Rh2MnIn (space group P4/mmm)
functional: vdW-DF2
volume per atom: 16.8 Å^3/atom

tetragonal Sr2NiO3F (space group P4/nmm, no. 129)
functional: HSE
volume per atom: 13.2 Å^3/atom